DFT results

When rhombohedral MgCN₂ (space group R3̄m) is calculated with r2SCAN, the me* is 0.94 m_e.
When trigonal Al₂LaScO₆ (space group P3̄m1) is calculated with PBEsol, the elastic Debye temperature θD is 564.9 K.
We ran PBEsol on trigonal K₅CsP₂ (space group P3m1) and found that its calculated lowest direct bandgap is 0.360 eV.
When tetragonal CS₂ (space group P4₂/mnm) is calculated with r²SCAN+D3(BJ), the Voigt–Reuss–Hill shear modulus is 2.07 GPa, the polycrystalline Young's modulus (Hill) is 5.52 GPa, the elastic stiffness constant C11 is 5.99 GPa, the elastic stiffness constant C12 is 4.79 GPa and the elastic stiffness constant C13 is 4.82 GPa.
When rhombohedral AlCu₂Ca (space group R3̄m) is calculated with PBEsol, the calculated energy gap is 0.00 eV.
We ran TASK on C2H12B2N2 (space group P21/c) and found that its calculated lowest direct bandgap is 8.488 eV.
We ran MACE-MPA-0 (machine-learned potential) on rhombohedral TiRe₃S₄Te₄ (space group R3m) and found that its bulk modulus B is 67 GPa.
When tetragonal PbAlAgTe₄ (space group I4̄) is calculated with r2SCAN, the electronic DOS in a window of about ±0.2 eV centered on the Fermi energy is 0.088 states/eV per atom.
When monoclinic SnS₂ (space group P2₁/c) is calculated with B1WC, the calculated energy gap is 3.00 eV. When SnS2 (hexagonal, P-3m1) is measured, the band gap is 2.3 eV.
We ran PBEsol on Cs2AlGaC4O12 (space group P-1) (+1% uniaxial strain along [100]) and found that its mean atomic volume is 13.3 Å³/atom.
We ran PET-OMat-S (machine-learned potential) on chalcopyrite-type SnZnSb₂ (-1.5% uniaxial strain along [100]) and found that its E(ε) − E(0) is 0.765 meV per atom and its uniaxial stress σ (positive in tension) is -0.489 GPa.
We ran r²SCAN+rVV10 on orthorhombic Pb₅Sn₂Si (space group Pmm2) and found that its electronic DOS in a window of about ±0.2 eV centered on the Fermi energy is 0.205 states/eV per atom.